At the RPBE on r²SCAN+rVV10 geometries level, (0001)-oriented wurtzite Al0.67Sc0.33N between short-circuited titanium-terminated TiN(111) electrodes (8 cation planes thick, ordered alloy with zigzag chains of the rarer cation, rock-salt TiN strained to fit the film, single domain, with 1/3 F added for each outermost cation at its top interface, polarized away from the top interface) (remark: the same calculation in HSE06 missed its lab check; the electrode is strained by up to 5.6%; an interface reacted; a band edge is near the Fermi level in r2SCAN+rVV10, so carriers may spill into the film) shows an electron injection barrier at the electrode from which the polarization points away of 0.20 eV, an electron Schottky barrier height with polarization pointing toward the interface of 1.64 eV, a hole injection barrier at the electrode from which the polarization points away of 2.76 eV and a depth of the valence-band maximum below the electrode Fermi level (P toward the interface) of 1.32 eV. According to HSE06 band edges on the r²SCAN+rVV10 line-up, a shorted FeCAP made of (111)-oriented Pca21 HfO2 and Ru(0001) electrodes (6 cation planes thick, hcp Ru strained to fit the film, abrupt single-domain model, polarization counted from cubic fluorite, with 1/2 N added for each outermost cation at its top interface, polarized toward the top interface) (remark: this method missed its lab check) has an electron injection barrier at the electrode from which the polarization points away of 2.59 eV, an electron Schottky barrier height with polarization pointing toward the interface of 2.93 eV, a hole injection barrier at the electrode from which the polarization points away of 3.56 eV and a depth of the valence-band maximum below the electrode Fermi level (P toward the interface) of 3.22 eV. According to HSE06 band edges on the r²SCAN+rVV10 line-up, (0001)-oriented wurtzite ZnO between short-circuited carbon-terminated TaC(111) electrodes (single-domain film of 8 cation layers, sharp interfaces, rocksalt TaC electrodes strained to the film lattice) (remark: this method missed its lab check; carriers spilled into the film in r2SCAN+rVV10, so barriers and fields reflect a pinned band edge, not the interface) has an electron injection barrier at the electrode from which the polarization points away of -0.81 eV, an electron Schottky barrier height with polarization pointing toward the interface of 1.07 eV, a hole injection barrier at the electrode from which the polarization points away of 3.35 eV and a depth of the valence-band maximum below the electrode Fermi level (P toward the interface) of 1.48 eV. According to r²SCAN+rVV10, a polar Pca2_1 ZrO2(001) slab between two WSi2(110) electrodes held at the same potential (8 cation planes thick, tetragonal WSi2 strained to fit the film, abrupt single-domain model, polarization counted from cubic fluorite) (remark: the same calculation in HSE06 missed its lab check; the electrode is strained by up to 7.2%) has an electron injection barrier at the electrode from which the polarization points away of 1.23 eV, an electron Schottky barrier height with polarization pointing toward the interface of 2.29 eV and a depth of the valence-band maximum below the electrode Fermi level (P toward the interface) of 2.13 eV. According to PBEsol with a finer k-mesh on r²SCAN+rVV10 geometries, a short-circuited metal-ferroelectric-metal capacitor of P4mm PbTiO3(001) with RuO2-terminated SrRuO3(001) as the metal (17 cation planes thick, ending in PbO, cubic perovskite SrRuO3 strained to fit the film, abrupt single-domain model, with La in place of all the outermost cations at its top interface, polarized away from the top interface, reached by spontaneous reversal from the opposite polarity) (remark: the same calculation in HSE06 missed its lab check; sensitive to spin; carriers spilled into the film in r2SCAN+rVV10, so barriers and fields reflect a pinned band edge, not the interface) has an electron injection barrier at the electrode from which the polarization points away of 0.52 eV, an electron Schottky barrier height with polarization pointing toward the interface of -0.06 eV, a hole injection barrier at the electrode from which the polarization points away of 1.14 eV and a depth of the valence-band maximum below the electrode Fermi level (P toward the interface) of 1.72 eV. According to RPBE on r²SCAN+rVV10 geometries, (0001)-oriented wurtzite Zn0.67Mg0.33O between short-circuited nitrogen-terminated HfN(111) electrodes (single-domain film of 8 cation layers, zigzag-chain ordering of the minority cation, abrupt interfaces, rocksalt HfN coherently strained to the film) (remark: the same calculation in HSE06 missed its lab check; an electrode reconstructed; a band edge is near the Fermi level in r2SCAN+rVV10, so carriers may spill into the film) has an electron injection barrier at the electrode from which the polarization points away of 0.61 eV, an electron Schottky barrier height with polarization pointing toward the interface of 0.00 eV, a hole injection barrier at the electrode from which the polarization points away of 1.24 eV and a depth of the valence-band maximum below the electrode Fermi level (P toward the interface) of 1.85 eV. According to TASK on r²SCAN+rVV10 geometries, a shorted capacitor of polar (Pca21) ZrO2 (001) between Ti-ended TiN(111) electrodes (8 cation planes thick, rock-salt TiN strained to fit the film, abrupt single-domain model, polarization counted from cubic fluorite, with 1/2 O removed and 1/2 N added for each outermost cation at its top interface, polarized toward the top interface) (remark: the same calculation in HSE06 missed its lab check; a band edge is near the Fermi level in r2SCAN+rVV10, so carriers may spill into the film; electrons in the film probably pin an interface's barrier) has an electron injection barrier at the electrode from which the polarization points away of 1.01 eV, an electron Schottky barrier height with polarization pointing toward the interface of 0.07 eV, a hole injection barrier at the electrode from which the polarization points away of 4.14 eV and a depth of the valence-band maximum below the electrode Fermi level (P toward the interface) of 5.07 eV. According to TASK on r²SCAN+rVV10 geometries, a slab of hexagonal wurtzite Al0.86B0.14N(0001) in contact on both sides with the (0001) surface of short-circuited ruthenium electrodes (monodomain ordered-alloy slab of 8 cation planes, minority cations forming zigzag chains, hcp Ru strained to be commensurate with the slab) (remark: the same calculation in HSE06 missed its lab check; an interface reacted) has an electron injection barrier at the electrode from which the polarization points away of 3.68 eV, an electron Schottky barrier height with polarization pointing toward the interface of 4.36 eV, a hole injection barrier at the electrode from which the polarization points away of 2.51 eV and a depth of the valence-band maximum below the electrode Fermi level (P toward the interface) of 1.83 eV. At the PBEsol with a finer k-mesh on r²SCAN+rVV10 geometries level, the TiN/o-Hf0.5Zr0.5O2/TiN stack in short circuit ((001)-oriented Pca2_1 film, Ti-terminated (111) electrodes) (8 cation planes thick, ordered alloy, at +1% biaxial strain, rock-salt TiN strained to fit the film, abrupt single-domain model, polarization counted from cubic fluorite) (remark: the same calculation in HSE06 missed its lab check) shows an electron injection barrier at the electrode from which the polarization points away of 0.66 eV, an electron Schottky barrier height with polarization pointing toward the interface of 0.62 eV, a hole injection barrier at the electrode from which the polarization points away of 3.39 eV and a depth of the valence-band maximum below the electrode Fermi level (P toward the interface) of 3.43 eV. According to PBEsol on r²SCAN+rVV10 geometries, (0001)-oriented wurtzite AlN between short-circuited titanium-terminated TiN(111) electrodes (8 cation planes thick, rock-salt TiN strained to fit the film, abrupt single-domain model, with 1 N added for each outermost cation at its top interface, polarized away from the top interface) (remark: the same calculation in HSE06 missed its lab check; an electrode reconstructed) has an electron injection barrier at the electrode from which the polarization points away of 3.35 eV, an electron Schottky barrier height with polarization pointing toward the interface of 2.23 eV, a hole injection barrier at the electrode from which the polarization points away of 0.83 eV and a depth of the valence-band maximum below the electrode Fermi level (P toward the interface) of 1.96 eV. According to LDA on r²SCAN+rVV10 geometries, FE PbZr0.5Ti0.5O3 (tetragonal, P4mm, (001) orientation) between the O-terminated (101) faces of two IrO2 electrodes shorted together (11 cation planes thick, ending in (Zr,Ti)O2, ordered alloy, rutile IrO2 strained to fit the film, abrupt single-domain model) (remark: the same calculation in HSE06 missed its lab check; the electrode is strained by up to 5.9%; an electrode reconstructed) has an electron injection barrier at the electrode from which the polarization points away of 1.57 eV, an electron Schottky barrier height with polarization pointing toward the interface of 0.52 eV, a hole injection barrier at the electrode from which the polarization points away of 0.77 eV and a depth of the valence-band maximum below the electrode Fermi level (P toward the interface) of 1.82 eV. At the RPBE on r²SCAN+rVV10 geometries level, a w-GaN(0001) capacitor with NiO2-terminated LaNiO3(001) electrodes under short-circuit boundary conditions (8 cation monolayers thick, cubic perovskite LaNiO3 strained to fit the film, single domain) (remark: the same calculation in HSE06 missed its lab check; an electrode reconstructed; an interface reacted; sensitive to spin; in GaN, electron barriers came out too high and hole barriers too low) shows an electron injection barrier at the electrode from which the polarization points away of 0.96 eV, an electron Schottky barrier height with polarization pointing toward the interface of 0.91 eV, a hole injection barrier at the electrode from which the polarization points away of 1.06 eV and a depth of the valence-band maximum below the electrode Fermi level (P toward the interface) of 1.11 eV. According to PBEsol on r²SCAN+rVV10 geometries, (0001)-oriented wurtzite Ga0.67Sc0.33N between short-circuited titanium-terminated TiC(111) electrodes (single-domain film 8 cation planes thick, less abundant cation ordered in zigzag chains, TiC in the rock-salt structure strained to match the film) (remark: the same calculation in HSE06 missed its lab check; the electrode is strained by up to 6.3%; an interface reacted; rough, as the potential in the film isn't linear) has an electron injection barrier at the electrode from which the polarization points away of 0.97 eV, an electron Schottky barrier height with polarization pointing toward the interface of 0.53 eV, a hole injection barrier at the electrode from which the polarization points away of 2.03 eV and a depth of the valence-band maximum below the electrode Fermi level (P toward the interface) of 2.48 eV. According to LDA on r²SCAN+rVV10 geometries, the TiN/o-HfO2/TiN stack in short circuit ((001)-oriented Pca2_1 film, Ti-terminated (111) electrodes) (8 cation planes thick, rock-salt TiN strained to fit the film, abrupt single-domain model, polarization counted from cubic fluorite, with 1/2 O added and 1/2 H added for each outermost cation at its top interface, polarized away from the top interface) (remark: the same calculation in HSE06 missed its lab check) has an electron injection barrier at the electrode from which the polarization points away of 0.89 eV, an electron Schottky barrier height with polarization pointing toward the interface of 1.04 eV, a hole injection barrier at the electrode from which the polarization points away of 3.42 eV and a depth of the valence-band maximum below the electrode Fermi level (P toward the interface) of 3.27 eV. According to PBEsol on r²SCAN+rVV10 geometries, (0001)-oriented wurtzite Zn0.67Mg0.33O between short-circuited iridium-terminated IrAl(001) electrodes (monodomain layer 8 cation planes thick, lower-fraction cation ordered into zigzag chains, abrupt junctions, IrAl (CsCl prototype) strained to be commensurate with the layer) (remark: the same calculation in HSE06 missed its lab check; the electrode is strained by up to 6.2%; a band edge is near the Fermi level in r2SCAN+rVV10, so carriers may spill into the film) has an electron injection barrier at the electrode from which the polarization points away of -0.28 eV, an electron Schottky barrier height with polarization pointing toward the interface of 0.45 eV, a hole injection barrier at the electrode from which the polarization points away of 1.89 eV and a depth of the valence-band maximum below the electrode Fermi level (P toward the interface) of 1.16 eV. According to HSE06 band edges on the r²SCAN+rVV10 line-up, a shorted MIM capacitor with a wurtzite ZnO(0001) dielectric and Cu(111) electrodes (single-domain film of 8 cation layers, abrupt interfaces, fcc-Cu coherently strained to the film) (remark: this method missed its lab check; sensitive to the k-mesh; a band edge is near the Fermi level in r2SCAN+rVV10, so carriers may spill into the film) has an electron injection barrier at the electrode from which the polarization points away of 0.05 eV, an electron Schottky barrier height with polarization pointing toward the interface of 0.60 eV, a hole injection barrier at the electrode from which the polarization points away of 2.50 eV and a depth of the valence-band maximum below the electrode Fermi level (P toward the interface) of 1.95 eV. According to HSE06 band edges on the r²SCAN+rVV10 line-up, a shorted capacitor of wurtzite ZnO (0001) between Ta(110) electrodes (8 cation planes thick, bcc Ta strained to fit the film, single domain) (remark: this method missed its lab check; an electrode reconstructed; an interface reacted; a band edge is near the Fermi level in r2SCAN+rVV10, so carriers may spill into the film) has an electron injection barrier at the electrode from which the polarization points away of -0.51 eV, an electron Schottky barrier height with polarization pointing toward the interface of 0.13 eV, a hole injection barrier at the electrode from which the polarization points away of 3.05 eV and a depth of the valence-band maximum below the electrode Fermi level (P toward the interface) of 2.42 eV. At the HSE06 band edges on the r²SCAN+rVV10 line-up level, a short-circuited Pt(111)/Hf0.5Zr0.5O2(111)/Pt(111) capacitor with the film in the ferroelectric Pca2_1 phase (6 cation planes thick, ordered alloy, fcc Pt strained to fit the film, abrupt single-domain model, polarization counted from cubic fluorite, with Y in place of all the outermost cations and 1/2 O removed for each outermost cation at its top interface, polarized away from the top interface) (remark: this method missed its lab check) shows an electron injection barrier at the electrode from which the polarization points away of 3.80 eV, an electron Schottky barrier height with polarization pointing toward the interface of 2.84 eV, a hole injection barrier at the electrode from which the polarization points away of 1.93 eV and a depth of the valence-band maximum below the electrode Fermi level (P toward the interface) of 2.88 eV. At the RPBE on r²SCAN+rVV10 geometries level, (0001)-oriented wurtzite Ga0.67Sc0.33N between short-circuited iridium-terminated IrAl(001) electrodes (monodomain layer 8 cation planes thick, lower-fraction cation ordered into zigzag chains, abrupt junctions, IrAl (CsCl prototype) strained to be commensurate with the layer) (remark: the same calculation in HSE06 missed its lab check) shows an electron injection barrier at the electrode from which the polarization points away of 1.90 eV, an electron Schottky barrier height with polarization pointing toward the interface of 1.72 eV, a hole injection barrier at the electrode from which the polarization points away of 1.28 eV and a depth of the valence-band maximum below the electrode Fermi level (P toward the interface) of 1.46 eV. According to LDA on r²SCAN+rVV10 geometries, a shorted MIM capacitor with a wurtzite Al0.67Sc0.33N(0001) dielectric and Mo(110) electrodes (8 cation planes thick, ordered alloy with zigzag chains of the rarer cation, bcc Mo strained to fit the film, abrupt single-domain model, with 1 N removed and 1 O added for each outermost cation at its top interface, polarized toward the top interface) (remark: the same calculation in HSE06 missed its lab check) has an electron injection barrier at the electrode from which the polarization points away of 0.61 eV, an electron Schottky barrier height with polarization pointing toward the interface of 0.61 eV, a hole injection barrier at the electrode from which the polarization points away of 2.05 eV and a depth of the valence-band maximum below the electrode Fermi level (P toward the interface) of 2.05 eV. At the RPBE on r²SCAN+rVV10 geometries level, a shorted capacitor of monoclinic (P21/c) Hf0.5Zr0.5O2 (001) between O-ended RuO2(100) electrodes (8 cation planes thick, ordered alloy, clamped to the polar phase's lattice, twofold axis a along the polar phase's long axis, rutile RuO2 strained to fit the film, abrupt single-domain model) (remark: the same calculation in HSE06 missed its lab check) shows a ΦBn averaged over both interfaces of 2.49 eV and a hole injection barrier averaged over the top and bottom electrodes of 1.44 eV. At the PBEsol with a finer k-mesh on r²SCAN+rVV10 geometries level, a short-circuited V(001)/KNbO3(001)/V(001) capacitor with a tetragonal P4mm film (17 cation planes thick, ending in KO, bcc V strained to fit the film, started as one domain, polarity named as it started) (remark: the same calculation in HSE06 missed its lab check; the electrode is strained by up to 5.8%; the film split into two opposed domains, so its polarization and field are only means; sensitive to the k-mesh; carriers spilled into the film in r2SCAN+rVV10, so barriers and fields reflect a pinned band edge, not the interface; rough, as the potential in the film isn't linear) shows an electron injection barrier at the electrode from which the polarization points away of -0.39 eV, an electron Schottky barrier height with polarization pointing toward the interface of -0.46 eV, a hole injection barrier at the electrode from which the polarization points away of 1.91 eV and a depth of the valence-band maximum below the electrode Fermi level (P toward the interface) of 1.97 eV. At the PBEsol with a finer k-mesh on r²SCAN+rVV10 geometries level, a slab of hexagonal wurtzite Al0.75Y0.25N(0001) in contact on both sides with the (0001) surface of short-circuited zirconium electrodes (monodomain ordered-alloy slab of 8 cation planes, minority cations forming zigzag chains, hcp Zr strained to be commensurate with the slab) (remark: the same calculation in HSE06 missed its lab check; an interface reacted; a band edge is near the Fermi level in r2SCAN+rVV10, so carriers may spill into the film) shows an electron injection barrier at the electrode from which the polarization points away of -0.01 eV, an electron Schottky barrier height with polarization pointing toward the interface of 1.11 eV, a hole injection barrier at the electrode from which the polarization points away of 2.73 eV and a depth of the valence-band maximum below the electrode Fermi level (P toward the interface) of 1.61 eV. At the r²SCAN+rVV10 level, a metal–ferroelectric–metal stack (P4mm PbZr0.5Ti0.5O3 (001) film, VN (001) electrodes, short-circuited) (17 cation planes thick, ending in (Zr,Ti)O2, ordered alloy, rock-salt VN strained to fit the film, abrupt single-domain model) (remark: the same calculation in HSE06 missed its lab check; sensitive to spin; carriers spilled into the film in r2SCAN+rVV10, so barriers and fields reflect a pinned band edge, not the interface) shows an electron injection barrier at the electrode from which the polarization points away of 0.53 eV, an electron Schottky barrier height with polarization pointing toward the interface of -0.31 eV, a hole injection barrier at the electrode from which the polarization points away of 2.28 eV and a depth of the valence-band maximum below the electrode Fermi level (P toward the interface) of 3.13 eV. According to PBEsol on r²SCAN+rVV10 geometries, (0001)-oriented wurtzite Zn0.67Mg0.33O between short-circuited silicon-terminated NiSi2(111) electrodes (8 cation planes, ordered alloy with zigzag chains of the minority cation, fluorite-type NiSi2 strained to the film, abrupt single-domain model) (remark: the same calculation in HSE06 missed its lab check; carriers spilled into the film in r2SCAN+rVV10, so barriers and fields reflect a pinned band edge, not the interface) has an electron injection barrier at the electrode from which the polarization points away of -0.35 eV, an electron Schottky barrier height with polarization pointing toward the interface of -0.38 eV, a hole injection barrier at the electrode from which the polarization points away of 1.98 eV and a depth of the valence-band maximum below the electrode Fermi level (P toward the interface) of 2.01 eV. According to HSE06 band edges on the r²SCAN+rVV10 line-up, a shorted FeCAP made of (001)-oriented Pca21 Hf0.5Zr0.5O2 and Mo(110) electrodes (8 cation planes thick, ordered alloy, bcc Mo strained to fit the film, abrupt single-domain model, polarization counted from cubic fluorite, with Sr in place of all the outermost cations and 1 O removed for each outermost cation at its top interface, polarized away from the top interface) (remark: this method missed its lab check) has an electron injection barrier at the electrode from which the polarization points away of 2.65 eV, an electron Schottky barrier height with polarization pointing toward the interface of 1.94 eV, a hole injection barrier at the electrode from which the polarization points away of 3.12 eV and a depth of the valence-band maximum below the electrode Fermi level (P toward the interface) of 3.83 eV. According to LDA on r²SCAN+rVV10 geometries, a shorted FeCAP made of (001)-oriented Pca21 ZrO2 and W(110) electrodes (8 cation planes thick, bcc W strained to fit the film, abrupt single-domain model, polarization counted from cubic fluorite, with 1/2 O added for each outermost cation at its top interface, polarized away from the top interface) (remark: the same calculation in HSE06 missed its lab check) has an electron injection barrier at the electrode from which the polarization points away of 1.21 eV, an electron Schottky barrier height with polarization pointing toward the interface of 1.58 eV, a hole injection barrier at the electrode from which the polarization points away of 2.59 eV and a depth of the valence-band maximum below the electrode Fermi level (P toward the interface) of 2.23 eV. According to PBEsol with a finer k-mesh on r²SCAN+rVV10 geometries, a shorted FeCAP made of (111)-oriented Pca21 ZrO2 and Ru(0001) electrodes (6 cation planes thick, hcp Ru strained to fit the film, abrupt single-domain model, polarization counted from cubic fluorite, with 1/2 O removed and 1/2 N added for each outermost cation at its top interface, polarized away from the top interface) (remark: the same calculation in HSE06 missed its lab check) has an electron injection barrier at the electrode from which the polarization points away of 1.32 eV, an electron Schottky barrier height with polarization pointing toward the interface of 1.58 eV, a hole injection barrier at the electrode from which the polarization points away of 2.49 eV and a depth of the valence-band maximum below the electrode Fermi level (P toward the interface) of 2.24 eV. At the HSE06 band edges on the r²SCAN+rVV10 line-up level, a short-circuited Au(001)/PbTiO3(001)/Au(001) capacitor with a tetragonal P4mm film (17 cation monolayers, TiO2 terminal planes, fcc Au metal strained in-plane to the ferroelectric, atomically sharp single-domain model) (remark: this method missed its lab check; the electrode is strained by up to 5.7%; sensitive to the k-mesh; a band edge is near the Fermi level in r2SCAN+rVV10, so carriers may spill into the film) shows an electron injection barrier at the electrode from which the polarization points away of 1.64 eV, an electron Schottky barrier height with polarization pointing toward the interface of 0.74 eV, a hole injection barrier at the electrode from which the polarization points away of 1.26 eV and a depth of the valence-band maximum below the electrode Fermi level (P toward the interface) of 2.16 eV. According to RPBE on r²SCAN+rVV10 geometries, a shorted capacitor of wurtzite AlN (0001) between Pt(111) electrodes (8 cation planes thick, fcc Pt strained to fit the film, abrupt single-domain model, with 1/3 N added for each outermost cation at its top interface, polarized away from the top interface) (remark: the same calculation in HSE06 missed its lab check; an electrode reconstructed) has an electron injection barrier at the electrode from which the polarization points away of 2.20 eV, an electron Schottky barrier height with polarization pointing toward the interface of 3.07 eV, a hole injection barrier at the electrode from which the polarization points away of 2.16 eV and a depth of the valence-band maximum below the electrode Fermi level (P toward the interface) of 1.30 eV. At the HSE06 band edges on the r²SCAN+rVV10 line-up level, a shorted capacitor of polar (Pca21) Hf0.5Zr0.5O2 (001) on Ti-ended TiN(111) and under Pd(111) (8 cation planes thick, ordered alloy, rock-salt TiN and fcc Pd strained to fit the film, abrupt single-domain model, polarization counted from cubic fluorite, polarized away from the top interface) (remark: this method missed its lab check; the top electrode is strained by up to 5.4%; the film became distorted at an interface) shows an electron injection barrier at the electrode from which the polarization points away of 2.54 eV, an electron Schottky barrier height with polarization pointing toward the interface of 0.85 eV, a hole injection barrier at the electrode from which the polarization points away of 3.16 eV and a depth of the valence-band maximum below the electrode Fermi level (P toward the interface) of 4.85 eV. According to RPBE on r²SCAN+rVV10 geometries, a short-circuited Ir(111)/Hf0.5Zr0.5O2(111)/Ir(111) capacitor with the film in the ferroelectric Pca2_1 phase (6 cation planes thick, ordered alloy, fcc Ir strained to fit the film, abrupt single-domain model, polarization counted from cubic fluorite, with 1/2 N added for each outermost cation at its top interface, polarized toward the top interface) (remark: the same calculation in HSE06 missed its lab check) has an electron injection barrier at the electrode from which the polarization points away of 1.92 eV, an electron Schottky barrier height with polarization pointing toward the interface of 2.06 eV, a hole injection barrier at the electrode from which the polarization points away of 2.22 eV and a depth of the valence-band maximum below the electrode Fermi level (P toward the interface) of 2.08 eV.